Calculated properties

gas-phase oxidative addition RhCp + H2 → RhH2Cp by collision theory for hard spheres 5 Å across (remark: not checked against measurements; no saddle was found, and the real rate may be far lower; needs a change of spin, so may be far slower; may be far slower at low pressure) => log₁₀ k∞ at 100 °C (upper limit, singlet PES, k∞ in cm³ molec⁻¹ s⁻¹) -8.8, log₁₀ k∞ at 200 °C (upper limit, singlet PES, k∞ in cm³ molec⁻¹ s⁻¹) -8.8, log₁₀ k∞ at 300 °C (upper limit, singlet PES, k∞ in cm³ molec⁻¹ s⁻¹) -8.7, log₁₀ k∞ at 400 °C (upper limit, singlet PES, k∞ in cm³ molec⁻¹ s⁻¹) -8.7
gas-phase ligand exchange Ti(CH3CH(CH3)O)4 + AlH3 → TiH(CH3CH(CH3)O)3 + AlH2(CH3CH(CH3)O) by collision-limit rate theory on PW6B95-D3(BJ)//ωB97X-D3(BJ) (remark: not checked against measurements; no saddle was found, and the real rate may be far lower; the pair may be trapped as a complex) => decadic logarithm of an upper limit on the reaction rate constant in cm³ per molecule per second at 100 °C in the high-pressure limit -9.5, decadic logarithm of an upper limit on the reaction rate constant in cm³ per molecule per second at 200 °C in the high-pressure limit -9.4, decadic logarithm of an upper limit on the reaction rate constant in cm³ per molecule per second at 300 °C in the high-pressure limit -9.3, decadic logarithm of an upper limit on the reaction rate constant in cm³ per molecule per second at 400 °C in the high-pressure limit -9.3